First-principles data

rhombohedral ordered Cd₀.₅Hg₀.₅Se in R3m was studied in PET-OMAD-S (machine-learned potential) (remark: without LO-TO splitting), where its ω_max(Γ) equals 180 cm-1.

Within GGA-PBEsol, AlB2-type scandium diboride in P6/mmm is found to have a unit cell dimension a of 3.129 Å, a unit-cell edge length c of 3.487 Å, a ρ of 3.739 g cm⁻³, a mean nearest-neighbour (NN) spacing of 2.041 Å and an average nearest-neighbor distance around Sc (CN = 12) of 2.511 Å. Experiment gives it a = 3.148 Å (AlB2 type, X-ray powder diffraction) and a density of 3.65 g/cm³.